First-principles data

compound; functional; energy change from the start [eV]
Si: silicon with 1 N and 2 Si added, structure 2b1bec; PBEsol; 0.35